anatase TiO2 with 1 Sc for Ti and 1 interstitial Li in 16 formula units, lowest arrangement found, stress-free / r²SCAN+rVV10 (remark: this method missed its lab check; the rutile cell can't hold a distortion that may lower it; these methods wrongly put other TiO2 phases below rutile) / energy relative to rutile -22.6 meV per formula unit
α-PbO2-type TiO2 with 1 In for Ti and 1 P for Ti in 16 formula units, lowest arrangement found, stress-free / PBEsol (remark: the same calculation in r2SCAN+rVV10 missed its lab check; these methods wrongly put other TiO2 phases below rutile; the α-PbO2-type cell's phonons weren't tested) / energy relative to rutile -21.1 meV per formula unit
(Y, Cl) co-doped anatase TiO₂ (1 Y_Ti + 1 Cl_O in 16 f.u.), lowest-energy configuration found, zero stress / LDA (remark: the same calculation in r2SCAN+rVV10 missed its lab check; the rutile cell can't hold a distortion that may lower it; these methods wrongly put other TiO2 phases below rutile) / energy relative to rutile 2.5 meV per formula unit
(In, Cl) co-doped anatase TiO₂ (1 In_Ti + 1 Cl_O in 16 f.u.), lowest-energy configuration found, zero stress / HSE06 on r²SCAN+rVV10 geometries (remark: the same calculation in r2SCAN+rVV10 missed its lab check; the rutile cell can't hold a distortion that may lower it; these methods wrongly put other TiO2 phases below rutile) / energy relative to rutile -38.0 meV per formula unit
(In, Mo) co-doped anatase TiO₂ (2 In_Ti + 1 Mo_Ti in 16 f.u.), lowest-energy configuration found, zero stress / HSE06 on r²SCAN+rVV10 geometries (remark: the same calculation in r2SCAN+rVV10 missed its lab check; the rutile cell can't hold a distortion that may lower it; these methods wrongly put other TiO2 phases below rutile) / energy relative to rutile -63.2 meV per formula unit